r²SCAN gives an O atom (bonded to 1 In, 1 Ga and 1 Zn; to 1 In and 1 Ga without the defect; 3.05 Å from the defect) at an O vacancy (charge 0; the missing O was bonded to 2 In, 1 Ga and 1 Zn; nearest metals Ga at 1.5 Å, Zn at 1.8 Å, In at 2.0 Å, In at 2.5 Å and Zn at 3.3 Å) in a-InGaZnO₄ model prepared by cooling at 3 K/ps (remark: not checked against measurements; a learned potential made the glass; with the core hole its sign may differ) an initial-state O 1s binding-energy shift (relative to its element's mean in the defect-free film) of -0.50 eV and an initial-state O 1s binding-energy shift (relative to the same atom without the defect) of 0.15 eV.

r²SCAN predicts that an O atom (bonded to 3 Ga; 3.49 Å from the defect) at an O vacancy (charge +2; the missing O was bonded to 3 Ga; nearest metals Ga at 1.7 Å, Ga at 2.0 Å, Ga at 2.0 Å, Ga at 3.0 Å and Ga at 3.5 Å) in a-Ga₂O₃ (remark: not checked against measurements; a learned potential made the glass; includes a lasting rearrangement of the glass; without the cell's charged background, about 0.2 eV higher per unit of positive charge; with the core hole its sign may differ) has an initial-state O 1s binding-energy shift (relative to its element's mean in the defect-free film) of 0.89 eV and an initial-state O 1s binding-energy shift (relative to the same atom without the defect) of 0.49 eV.